transition-state theory on PBEsol predicts that a lone Co ad-atom on V(110) (remark: the same calculation in r2SCAN+rVV10 missed its lab check on barriers; functionals disagree on its spin) has a per-path rate constant for hopping in the lowest-barrier direction at 25 °C of 2.1e+06 s⁻¹, a per-path rate constant for hopping in the lowest-barrier direction at 100 °C of 3.4e+07 s⁻¹, a per-path rate constant for hopping in the lowest-barrier direction at 250 °C of 8.2e+08 s⁻¹ and a per-path rate constant for hopping in the lowest-barrier direction at 400 °C of 4.8e+09 s⁻¹. DD-PBE0 on HSE06 geometries gives N on O's site next to N on O's site in HfZrO4 [Pc] (polar orthorhombic phase, Hf and Zr in alternate (001) planes, charge +1, spin 1/2, on the O site with 1 Hf and 2 Zr at a mean 2.11 Å and the O site with 1 Hf and 2 Zr at a mean 2.11 Å, about C1 symmetry, nucleus: Hf with 6 O at 2.05 to 2.23 Å and 2 N at 2.16 to 2.90 Å, 2.16 Å from the atom with the most spin) (remark: the isotropic part lacks core polarization) an A_iso(¹⁷⁷Hf) of -4.99 MHz and a ¹⁷⁷Hf dipolar HFC A_dip (A∥ = A_iso + 2A_dip) of 0.74 MHz. HSE06 (partly with r2SCAN force constants) + T-matrix and Boltzmann transport gives Si-site B in β-Si3N4 [P63/m, No. 176] (neutral spin-1/2 defects at 1×10²⁰ cm⁻³, direction-averaged) (remark: the same calculation in r2SCAN missed its lab check; leaves out scattering by the defect's spin or reorientation; this method makes the pure crystal's conductivity far too high) a κL (300 K, defect mass perturbation only) of 181 W/mK and a lattice thermal conductivity κL at 300 K including only the force-constant perturbation of the defect of 144 W/mK. r2SCAN gives Cl on O's site in amorphous Ga-Zn oxide (Ga:Zn = 2:1) (at an O site originally bonded to Ga at 1.87 Å, Ga at 1.90 Å, Ga at 1.94 Å) (remark: a learned potential made the glass; not checked against measurements; one site in one model) a Fermi level, counted upwards from the conduction band minimum, at which the ion takes two electrons and parts into a neutral O vacancy and a distant ion (charge +1) of 0.05 eV. LC-ωPBE-D3(BJ)/SMD//B3LYP-D4 gives Ge–Se bond scission in GeH2(OH)-SeGeH3, a molecular model of GeSe, via acidic hydrolysis with H3O⁺ in water (3 extra explicit H2O, [etchant] = 1 M, associative pathway) (remark: this method missed its lab check; probably too high, as the hydronium must stay beside the bond) an activation free energy at 25 °C (largest rise from the reactants or any earlier minimum) of 102.1 kJ/mol and a decadic logarithm of the Eyring–Polanyi rate per bond in s⁻¹ at 25 °C with etchant at 1 mol dm⁻³ of -5.1. (RPA+rSE)@PBEsol//r2SCAN+rVV10 predicts that the reaction HF(g) → HF(surface, split or whole) on rearranged, initially bare monoclinic ZrO2(001) surface at an adsorbed HF coverage of 0.9 nm⁻² (A = 1.07 nm² per surface cell) (remark: not checked against measurements; rSE may overbind here) has an integral reaction energy at this coverage, averaged from zero coverage of -2.69 eV. PBEsol on rescaled r2SCAN geometries gives the Ni-F pair (Ni on Cu's site and F on Cu's site) in Cu [Fm-3m] (108-site supercell, 4.33 Å apart, on lattice sites 4.37 Å apart, sharing 1 host neighbour) (remark: the same calculation in r2SCAN missed its lab check on indium's pairs in Cu and Ag) an E_bind (> 0 attractive, < 0 repulsive) of -0.003 eV. r2SCAN molecular dynamics gives the B primary knock-on atom (PKA) in BN [F-43m, No. 216] (PKA bonded to 4 N, 184-atom supercell, T = 0 K, recoil about 3° off [111] and 3° from the direction to a bonded neighbor, impact parameter 0.1 Å with the N atom 1.6 Å ahead) a peak displacement of the struck atom (11.9 eV recoil) of 0.66 angstrom, a peak displacement of the struck atom (17.2 eV recoil) of 0.80 angstrom, a peak displacement of the struck atom (24.8 eV recoil) of 0.92 angstrom, a peak displacement of the struck atom (29.7 eV recoil) of 0.95 angstrom, a peak displacement of the struck atom (35.7 eV recoil) of 0.88 angstrom and a peak displacement of the struck atom (39.1 eV recoil) of 0.84 angstrom. harmonic transition-state theory on r2SCAN+rVV10//rev-vdW-DF2 gives the reaction MoO2Br2* + H* → MoO2Br* + HBr* on Mo/Si-terminated tetragonal MoSi2(110) (remark: the same calculation in rev-vdW-DF2 missed its lab check on barriers; the saddle is mainly another motion than the bond's breaking) a log10 of the forward rate constant in site⁻¹ s⁻¹ at 200 °C and unit coverages of -2.6, a log10 of the forward rate constant in site⁻¹ s⁻¹ at 300 °C and unit coverages of 0.3, a log10 of the forward rate constant in site⁻¹ s⁻¹ at 400 °C and unit coverages of 2.4 and a base-10 logarithm of the per-site reverse rate constant in s⁻¹ at 300 °C and unit coverages of 11.8. ωB97M-V/C-PCM//B3LYP-D4 gives In–O bond cleavage in In(OH)2(H2O)-OIn(OH)2(H2O) (a cluster model of In2O3) by aqueous NH2OH attacking through its O atom (1 M etchant, 3 more waters treated explicitly, bond from the metal to the incoming group forms first) (remark: this method missed its lab check; includes the metal's uptake of water; the metal may hold too few waters; forms with a further bridge, which can be much lower, were left out) a ΔGRC relative to isolated reactants (T = 25 °C) of -61.4 kJ/mol, a first transition-state free energy referenced to the reactants at infinite separation (indium–nitrogen bond formation, 25 °C) of -54.5 kJ/mol, a G_rel of the 1st intermediate (intact bond, new metal-bound group other than H2O, T = 25 °C, referenced to separated reactants) of -93.3 kJ/mol, a relative free energy of the second TS (reference: separated reactants), In–O bond forming as the In–N bond breaks, 25 °C of -40.5 kJ/mol, a ΔG(IM2) relative to isolated reactants (bond unbroken, new metal-bound group other than H₂O, T = 25 °C) of -70.3 kJ/mol and a relative Gibbs energy of the post-reaction complex (25 °C, separated reactants as zero) of -40.4 kJ/mol. r2SCAN gives an O atom (bonded to 2 In, 1 Ga and 1 Zn at 1.92 to 2.52 Å) in a-InGaZnO4 (cooling rate 3 K/ps) (melt-quench model no. 6, without defects) (remark: such values missed their lab check; a learned potential made the glass) a nuclear quadrupole coupling constant C_Q of ¹⁷O of -2.39 MHz and an electric-field-gradient (EFG) asymmetry η of 0.23. ωB97X-D3(BJ) predicts that gaseous Pt(acac)2(NH2)2 (acac: acetylacetonate) has a μ_tot of 1.95 D. TASK predicts that interstitial titanium close to the interface of SiO2 with the (001) face of silicon (model 2) (1.0 Å into the Si from interface 1, bonded to 3 O + 1 Si at charge +2, bonded to 3 O + 1 Si at charge -1) (remark: one site in one model; a metastable level in HSE06) has a +1/0 CTL with respect to the VBM of Si of 0.45 eV. HSE06 gives Y-site Hf in C-type Y2O3 (charge 0, spin 1/2, on the Y site with 6 O at a mean 2.28 Å, about C1 symmetry, nucleus: O with 4 Y at 2.21 to 2.29 Å, 4.47 Å from the atom with the most spin) (remark: the sign means little, as η is near 1) an e²qQ/h for ¹⁷O of -0.90 MHz and an EFG asymmetry (Vxx − Vyy)/Vzz of 0.92. LDA predicts that polar orthorhombic (Pca21) Hf0.5Zr0.5O2 with Sr on 3.12% of the cation sites and compensating vacancies on 1.56% of the O sites ((001) film at +2% biaxial strain, one quasi-random Zr16Hf15SrO63 cell, uniform polarization reversal with oxygen crossing the cation planes, through Pbcm) (remark: not checked against measurements) has an energy barrier for polarization reversal of 141.4 meV per formula unit, a total energy change on polarization reversal with the dopant configuration frozen of 0.5 meV per formula unit and a spontaneous polarization Ps (half the switched charge along c) of 66.2 μC cm⁻². PBEsol on HSE06 geometries predicts that Mg-site Al paired with the Mg vacancy in MgO [Fm-3m, No. 225] (charge 0, spin 1/2, about Cs symmetry, nucleus: O with 6 Mg at 2.08 to 2.16 Å, 2.92 Å from the atom with the most spin, mean of 2 alike) (remark: HSE06, which gave the structure, may spread the hole too far; its structure isn't quite that of the measured centre) has a ¹⁷O isotropic hyperfine coupling constant of -1.22 MHz, a ¹⁷O anisotropic hfi parameter (A∥ − a)/2 of -6.05 MHz, an e²qQ/h for ¹⁷O of -0.67 MHz and a Voronoi spin population of the atom of 0.037 electrons. transition-state theory with Eckart tunneling on ωB97M-V//ωB97X-D3(BJ) predicts that the protonolysis reaction WCl5(g) + CH3CH2OH(g) → W(CH3CH2O)Cl4(g) + HCl(g) (remark: this method missed its lab check on rates; overstated, as the saddle lies below the reactants; strong spin-orbit coupling is left out) has a log₁₀[k∞(100 °C)/(cm³ molec⁻¹ s⁻¹)] of -12.7, a log₁₀[k∞(200 °C)/(cm³ molec⁻¹ s⁻¹)] of -13.1, a log₁₀[k∞(300 °C)/(cm³ molec⁻¹ s⁻¹)] of -13.3 and a log₁₀[k∞(400 °C)/(cm³ molec⁻¹ s⁻¹)] of -13.4. RPBE on rescaled rev-vdW-DF2 geometries gives outward diffusion of N at the Si-terminated NiSi2(111) surface (the most weakly bound atom of an adsorbed layer of 5.9 N atoms/nm² (3 per cell), with the others left on the surface, from its most stable site up to 2.58 Å deep to that on the surface) (remark: not checked against measurements; the layer reconstructs the surface, and other reconstructions may be lower; a whole plane shifted sideways, so it may depend on the slab's size; the saddle leads to a state with a displaced host atom) a ZPE-uncorrected overall barrier of 1.24 eV. HSE06 gives Si on C's site next to interstitial O in 4H-SiC [P63mc] (on the quasi-cubic site of C, net spin 1 μB at charge +1 and 0 μB at charge 0) (remark: one charge is never the lowest (negative U)) a (+1/0) charge transition level above the VBM of 1.09 eV and a (+1/0) charge transition level below the CBM of 2.05 eV. HSE06 gives Zn-site Ag paired with O-site N in wurtzite ZnO (lowest-energy configuration for each charge state) (remark: its two charges lie on unlike sites or axes; not checked against measurements) a (+2/0) charge transition level above the VBM of 1.03 eV, a rate of change with pressure of ET − EV for the (+2/0) level of -54 meV/GPa and a shift per unit pressure of the (+2/0) trap depth measured from the conduction band edge, EC − ET of 71 meV/GPa. PBEsol on r2SCAN geometries predicts that an extra Ca atom in amorphous SiOCN with 11% H (Fermi level at mid-gap) (remark: not checked against measurements; the glass is a bond-switching model; no lower charge was tried) has a most stable charge state of 0.00 e. RPBE on r2SCAN geometries predicts that Nb on Ni's site in NiAl [Pm-3m] (rich limits set by the pure elements or spontaneous vacancies, ignoring other compounds) (remark: not checked against measurements) has a heat of solution of bulk niobium at the Ni-rich limit of 2.39 eV and a heat of solution of bulk niobium at the Al-rich limit of 1.35 eV. HSE06-D3(BJ)//r2SCAN+rVV10 gives the ligand transfer F* + GaCl3 → Cl* + GaFCl2, which hands Cl to a top Mg atom (originally bonded to 5 F) on (110) MgF2 surface (A = 1.58 nm² per surface cell) (remark: not checked against measurements) a binding energy of the reactant on the surface before reaction (negative if bound) of -1.76 eV. r2SCAN+rVV10 predicts that wurtzite AlN with 16.7% Ca and 16.7% Hf on the cation sublattice (Al32Ca8Hf8N48 SQS (one configuration), (0001) film strained biaxially by +2%, homogeneous +P to -P or reverse switching through the layered hexagonal structure) (remark: not checked against measurements) has an energy barrier for polarization reversal of 199.0 meV per formula unit, a total energy change on polarization reversal with the dopant configuration frozen of -16.8 meV per formula unit and a spontaneous polarization Ps (half the switched charge along c) of 100.7 μC cm⁻². rev-vdW-DF2//r2SCAN+rVV10 gives the etch step *AlBr + HBr(g) → *AlBr-Br + H (on 1 Br) (HBr splitting its H-Br bond; once the site has reacted with 1 HBr) on bare amorphous Al2O3 (at a site with one Al that starts bonded to O at 1.71, O at 1.79, O at 1.82 and Br at 2.27 Å, 1.11 nm² cell) (remark: not checked against measurements; one patch of a glass that a learned potential made; other bonds change too; the product isn't quite the equation's) a reaction energy from separated reactants to product of -0.41 eV. r2SCAN gives O-site C paired with a K interstitial in alpha-quartz SiO2 (lowest-energy configuration for each charge state) (remark: depends on the cell's size; not checked against measurements) a rate of change with pressure of ET − EV for the (+1/0) level of -59 meV/GPa and a shift per unit pressure of the (+1/0) trap depth measured from the conduction band edge, EC − ET of 152 meV/GPa. LDA on r2SCAN+rVV10 geometries predicts that an unsupported 6-cation-layer ZrO2 (101) slab cleaved from the tetragonal P42/nmc phase (indexed on a 3.6 × 3.6 × 5.2 Å cell, with 2 H2O taken up on each face, doped with 1 Ge for Zr per 45 Å² cell, dopants in the outermost cation layer) (remark: not checked against measurements) has a Ge dopant formation energy with rutile GeO2 as source and monoclinic ZrO2 as sink of -0.232 eV per Ge. r2SCAN gives an O atom (bonded to 4 In; 3.48 Å from the defect) at interstitial H (charge -1; as a hydroxyl; nearest metals In at 2.4 Å, In at 2.6 Å, In at 2.6 Å, In at 2.9 Å and In at 2.9 Å) in In2O3 in the amorphous state (remark: such values missed their lab check; a learned potential made the glass; it may ionize in a larger cell; metals trap two of the electrons, and in HSE06 such forms are almost never as stable as charge +1; includes a lasting rearrangement of the glass) a nuclear quadrupole coupling constant C_Q of ¹⁷O of 2.51 MHz and an electric-field-gradient (EFG) asymmetry η of 0.43. PBEsol gives amorphous-phase Ni54Al36N10 (melt-quenched, spin-polarised run started ferromagnetic) (remark: a learned potential made the glass) an estimated proportion of the projected density of states (PDOS) at EF due to Ni of 92 %, an estimated proportion of the projected density of states (PDOS) at EF due to Al of 4 % and an estimated proportion of the projected density of states (PDOS) at EF due to N of 4 %. LAK with a full core hole on r2SCAN geometries predicts that an O atom (neighbours Zn at 1.95 Å (which has 4 O), Zn at 1.96 Å (4 O), Zn at 1.96 Å (4 O), In at 2.39 Å (6 O)) in amorphous phase of In-Ga-Zn-O with 2:1:3 cation stoichiometry (melt-quench model no. 3, without defects, 1 eV smearing, energy calibration from the experimental ZnO peak position) (remark: such values missed their lab check; a learned potential made the glass) has an O K-edge absorption threshold (taken at a cross-section of 0.25 Mb) of 531.64 eV, an intensity-weighted mean energy of the O K-edge absorption (528–548 eV) of 538.44 eV, an O K-edge XAS peak position (1st of 4 peaks) of 533.4 eV, a photon energy of O K-edge absorption peak 2 of 4 of 534.8 eV, an O K-edge absorption peak energy (3rd of 4 peaks) of 537.7 eV and an O K-edge XAS peak position (4th of 4 peaks) of 545.9 eV. RPBE//rev-vdW-DF2 gives the reaction Sc(acac)3* → Sc(CH3C(O)CHC(CH2)O)(acac)2* + H* on Al/Sc-terminated Al3Sc(111) precovered with 15.3 Al per nm² (2.03 nm² cell, acac: acetylacetonate) (remark: the surface itself rearranges; the layer rearranges into a higher form than its reference, and a lower one may exist) a transition-state energy relative to the gas-phase reactant of 1.92 eV. HSE06 ΔSCF on r2SCAN+rVV10 geometries gives a surface Hf atom (bonded to 5 O, and to F of the adsorbate; 0.9 Å below the adsorbate-free surface's top heavy atom) beside intact adsorbed CHF3 on bare, unpassivated (001) surface of the monoclinic polymorph of HfO2 (coverage 0.95 × 10¹⁴ cm⁻²) (remark: its lab check passed, but had no case like this; the surface is metastable, as it has a lower form; a bond of the surface opens; less sure for a transition metal in a compound) a hafnium 4f7/2 core-electron binding energy shift (ΔCEBE) from the same level in the substrate of -0.09 eV.